DFT results

When a Zn atom (bonded to 4 O; 3.36 Å from the defect) at an O vacancy holding one H (charge -1; as H on metal; the missing O was bonded to 2 In and 1 Ga; nearest metals Zn at 1.7 Å, In at 2.0 Å, In at 2.5 Å, Zn at 3.0 Å and Ga at 3.5 Å) in a-InGaZnO₄ obtained at a quenching rate of 270 K ps⁻¹ is calculated with DFT-r2SCAN (remark: such values missed their lab check; a learned potential made the glass; it may ionize in a larger cell; metals trap two of the electrons, and in HSE06 such forms are almost never as stable as charge +1), the C_Q (e²qQ/h) of ⁶⁷Zn is 24.3 MHz and the electric-field-gradient (EFG) asymmetry η is 0.55.